compound; space group; case; method; remark; result
gas-phase dissociative electron attachment e⁻ + 4-MeOC6H4NH2 → C6H6NO⁻ (SMILES Nc1ccc([O])cc1) + CH3; -; parent molecule: 4-methoxyaniline; PBE0-D3(BJ)//ωB97X-D3(BJ); not checked against measurements; 0 K thermochemical threshold energy 0.73 eV
the aqueous cleavage of the Si-O bond of Si(OH)3-OCH3 (a cluster model of deposited SiO2) by water; -; 3 further explicit waters, in pure water, associative path; B3LYP-D4/C-PCM; this method missed its lab check; Gibbs free energy at 25 °C of the upper point relative to the lower point (points taken from the ωB97M-V barrier) 94.9 kJ/mol
ferroelectric strontium bismuth tantalate; -; point defect Ga_Bi; DD-RSH-CAM; "a further charge may be stable; a charge may not be stable"; q_max (stable charge states) 0.00 e
clean (-111) face of HfO2 in the monoclinic phase; -; "N atom (in C9H24HfN3; bonded to 2 C and Hf, and to Hf of the surface; one of 2 alike) of the adsorbed product of the step Hf(NEtMe)4 → Hf(NEtMe)3* + NEtMe*, coverage 0.76 per nm²"; r2SCAN+rVV10; the product may have lower forms; "shortest N–C bond length 1.47 Å; max. N-C bond distance 1.48 Å; N–Hf bond length 2.19 Å; interatomic distance of the N-Hf bond (adsorbate to substrate) 2.35 Å; Δz above the uppermost heavy atom of the adsorbate-free surface 1.3 Å"
gas-phase reaction AlF3(OH2) → AlF3 + H2O; -; -; a collision-limit estimate on PBE0-D3(BJ); not checked against measurements; "log₁₀ of the upper-bound high-pressure-limit rate coefficient in s⁻¹ at 200 °C 3.0; log₁₀ of the upper-bound high-pressure-limit rate coefficient in s⁻¹ at 300 °C 5.3; log₁₀ of the upper-bound high-pressure-limit rate coefficient in s⁻¹ at 400 °C 6.9"
β-Si3N4(0001) with 6.0 Cl and 6.0 NH per nm²; -; etch step (*N)2(*NH)SiCl + HF(g) + HF(g) → (*N)2(*NH)SiF + HCl(g) + HF(g) (HF replacing Cl, with a second HF as the proton's relay), 1.50 nm² cell; r2SCAN+rVV10; -; length of the newly formed Si–F bond in the product 1.60 Å
Al(hfac)(CH3)2 adsorbed on Cu(111); -; hfac: hexafluoroacetylacetonate; rev-vdW-DF2; -; "d_max(Al-C) within the adsorbate 1.96 Å; intra-adsorbate Al–O bond length 1.88 Å; intra-adsorbate O–C bond length 1.27 Å; largest C-C bond length inside the adsorbate 1.54 Å; intra-adsorbate C–F bond length 1.35 Å"
IGZO; P2/m; (O_i + H_i) complex, Ga and Zn ordered in rows, charge 0, spin 1/2, about C1 symmetry, nucleus: O with 1 H at 0.97 Å, 1 Ga at 1.86 Å and 2 Zn at 1.97 to 2.20 Å, part of the defect, 2.23 Å from the atom with the most spin; HSE06; this charge is never the stable one; "principal component of A(¹⁷O) with the smallest absolute value -15.7 MHz; ¹⁷O A-tensor eigenvalue of intermediate magnitude -16.0 MHz; largest-magnitude principal value of the ¹⁷O hyperfine tensor -86.7 MHz; core correction A1c to the ¹⁷O Fermi-contact hyperfine coupling 19.4 MHz"
yttrium-doped ZrO2, monoclinic P21/c polymorph, 6.25% cation-site substitution, 1.56% of O sites vacant as compensation; -; clamped to the polar phase's (001) plane at 0% biaxial strain, in its own lowest orientation, one quasi-random Zr30Y2O63 cell; r2SCAN+rVV10; not checked against measurements; energy referenced to the polar Pca21 film -18.1 meV per formula unit
Si3N4 on the polar planes of GaN; -; "Si atom (bonded to 4 N at 1.69 to 1.74 Å; 5.0 Å into the amorphous Si3N4 from the interface at the N face (000-1) of GaN) in a stack"; HSE06; one small model of the interface; ground-state IAO charge of Si 1.50 e
adsorbate-free Co(0001); -; "C atom (bonded to H and 2 C, and to Co of the surface; C-C 1.42 to 1.44 Å, C-surface Co 2.04 Å; one of 3 alike) of intact adsorbed aniline, coverage 1.19 per nm²"; RPBE ΔSCF on r2SCAN+rVV10 geometries; not checked against measurements; ΔBE(C 1s) vs. C bonded to H and 2 C in C6H5NH2(g) (heavy-neighbor distances 1.39 and 1.40 Å, adsorbate-free surface work function added) -0.50 eV
amorphous phase of In-Ga-Zn-O with 5:1:6 cation stoichiometry; -; "Zn atom (bonded to 5 O; 3.00 Å from the defect) at interstitial H (charge -1; as H on metal; nearest metals Zn at 1.6 Å, In at 2.0 Å, Zn at 3.0 Å, Ga at 3.1 Å and Zn at 3.2 Å)"; r²SCAN; "such values missed their lab check; a learned potential made the glass; usually not the lowest form at this charge"; "⁶⁷Zn quadrupolar coupling constant C_Q -12.7 MHz; electric-field-gradient (EFG) asymmetry η 0.32"
amorphous In-Ga-Zn oxide (In:Ga:Zn = 2:1:3); -; "O atom (bonded to 3 In and 1 Zn; to 4 In without the defect; 3.65 Å from the defect) at interstitial H (charge -1; as a hydroxyl; nearest metals In at 2.5 Å, Zn at 2.7 Å, In at 2.8 Å, In at 2.8 Å and In at 3.1 Å)"; r²SCAN; "not checked against measurements; a learned potential made the glass; it may ionize in a larger cell; metals trap two of the electrons, and in HSE06 such forms are almost never as stable as charge +1; includes a lasting rearrangement of the glass; without the cell's charged background, about 0.2 eV higher per unit of positive charge; with the core hole its sign may differ"; "initial-state chemical shift of the O 1s binding energy from its mean in the defect-free film -0.43 eV; ΔEB(O 1s, initial state) with respect to the same site in the defect-free cell -0.50 eV"
gaseous POBr; -; name: bromooxophosphorus; ωB97M-V//ωB97X-D3(BJ); -; "cation energy change on optimisation from the neutral molecule's geometry -0.14 eV; ΔE_relax (anion, neutral geometry → anion geometry) -0.31 eV"
PH3 adsorbed on Si-terminated NiSi2(111); -; -; r2SCAN+rVV10//rev-vdW-DF2; the same calculation in rev-vdW-DF2 missed its lab check; Ead (negative = bound) -0.54 eV
surface reaction CH2NH2_ads → CHNH2_ads + H_ads on single-crystal Ru(10-11); -; -; RPBE//rev-vdW-DF2; -; forward activation barrier from the adsorbed reactant 0.36 eV
P21/c monoclinic ZrO2 with 3.12% Al and 3.12% Ga cation-site substitution and 1.56% compensating O-site vacancies; -; stress-free, one quasi-random Zr30AlGaO63 cell; HSE06; not checked against measurements; tr(ε∞)/3 4.43
rutile TiO2 with 2 Al for Ti and 1 O vacancy in 16 formula units; -; lowest arrangement found, (100) film at +2% biaxial strain, space group P1; HSE06 on r2SCAN+rVV10 geometries; "not checked against measurements; the rutile cell can't hold a distortion that may lower it"; calculated band gap Eg 3.60 eV
clean Cu(111) compared with amorphous SiO2 with an OH density of 4.1 nm⁻²; -; "initial uptake of tetrakis(dimethylamido)zirconium after the inhibitor acetic acid (100 Pa; a full layer wherever it stays), precursor at 10 Pa"; transition-state theory on optB88-vdW//r2SCAN+rVV10 (no better than guessing on published processes); "r2SCAN+rVV10 missed its lab check on sticking probabilities; first steps on ideal surfaces, not a film's selectivity; one patch of a glass that a learned potential made; the limits are for a further step that takes 1 s or no time; the slab has a lower form; this approach missed its lab check on selectivity; uptake on Cu(111) is rough; uptake on SiO2 is rough"; "lower bound on log10 of the ratio of uptake rates, Cu(111) to SiO2, at 150 °C -13.3; log10(uptake rate on Cu(111) / uptake rate on SiO2) at 150 °C, upper limit -5.4"
HfZrO4; P21; Ge on Zr's site, an ordered alloy; HSE06; -; lowest stable charge state -2 e
amorphous Ga2O3; -; Ga atom (bonded to 5 O at 1.80 to 2.22 Å), defect-free, quenched sample 4; r2SCAN with semicore states; "such values missed their lab check; a learned potential made the glass"; nuclear quadrupole coupling constant C_Q of ⁷¹Ga -31.7 MHz
amorphous phase of In-Ga-Zn-O with 1:1:2 cation stoichiometry; -; "O atom (bonded to 1 In, 1 Ga and 2 Zn; 3.02 Å from the defect) at interstitial H (charge -1; as a hydroxyl; nearest metals In at 2.5 Å, In at 2.6 Å, In at 2.8 Å, Zn at 2.8 Å and Ga at 3.0 Å)"; HSE06 on r2SCAN geometries; "such values missed their lab check; a learned potential made the glass; metals trap two of the electrons, and in HSE06 such forms are almost never as stable as charge +1; includes a lasting rearrangement of the glass"; ¹⁷O quadrupolar coupling constant C_Q -1.25 MHz
H_O (one H on an O site) in amorphous In-Ga-Zn oxide with In:Ga:Zn = 10:1:1; -; charge -1, with H bonded to In at 1.84 Å, In at 2.24 Å, and 2.68 Å from the nearest O; r²SCAN; "a learned potential made the glass; this method's wavenumbers just missed their lab check"; "wavenumber of the stiffest harmonic H mode 1398 1/cm; q_Bader(H) -0.49 e"
reaction of Si(OH)F2-OH with HF in water that breaks the Si-O bond; -; 3 further explicit waters, etchant at 1 mol/L, associative path; ωB97M-V/SMD//B3LYP-D4; this method missed its lab check; "Gibbs energy change ΔG for forming the prereaction complex from the separated reactants at 25 °C 16.9 kJ/mol; ΔG_TS1 referenced to the separate reactants (Si–F bond making and H transfer, T = 25 °C) 31.8 kJ/mol; relative Gibbs energy of intermediate 1 (adduct, 25 °C, separated reactants = 0) 10.3 kJ/mol; Gibbs free energy change from the isolated reactants to the second transition state (hydrogen transfer) at 25 °C 11.7 kJ/mol; G_rel of intermediate 2 (adduct, 25 °C, reference: reactants at infinite separation) 9.5 kJ/mol; relative free energy of the product complex (PC) at 25 °C, with the sum of the isolated reactants set to zero 7.7 kJ/mol"